First-principles data

According to r²SCAN+rVV10, a film of Ni(111) on HfO₂(001) (tetragonal zirconia type) (remark: this method failed a lab check: a work of adhesion's change between two substrates) has an ideal work of separation of 1.40 J m⁻², a min(W_sep, 2γ_metal) of 1.40 J m⁻² and a contact angle θ of 116 °.